Q: What does HSE06 give for La3AgGeSe7 (space group P63)?
A: The calculated band gap is 2.2 eV.

Task: estimate the HSE06 result for rhombohedral AgBaSeI (space group R-3m).
Answer: calculated band gap 2.4 eV

Q: What does HSE06 give for triclinic TcAg2Br4F2 (space group P-1)?
A: The calculated band gap is 2.3 eV.

Q: What does HSE06 give for Hf2GeC MAX phase?
A: The calculated band gap is 0.0 eV.

Task: estimate the HSE06 result for monoclinic Ti2MnTe4 (space group C2/m).
Answer: calculated band gap 0.0 eV

Q: What does r2SCAN+rVV10 give for monoclinic C11H7Cl2NS (space group P2_1)?
A: The calculated band gap is 3.5 eV.

Task: estimate the HSE06 result for La3BiO6 (space group R-3).
Answer: calculated band gap 3.9 eV

Q: What does HSE06 give for monoclinic Na2Si3P3 (space group C2/m)?
A: The calculated band gap is 1.9 eV.

Q: What does HSE06 give for C17H9Cl2NO3Pb (space group P-1)?
A: The calculated band gap is 2.3 eV.

Task: estimate the HSE06 result for trigonal CrMnNa2F7 (space group P3_121).
Answer: calculated band gap 4.5 eV

Q: What does HSE06 give for rhombohedral PtMn2Ba3O9 (space group R-3m)?
A: The calculated band gap is 3.1 eV.

Task: estimate the HSE06 result for orthorhombic Y3Te4 (space group Pbam).
Answer: calculated band gap 0.0 eV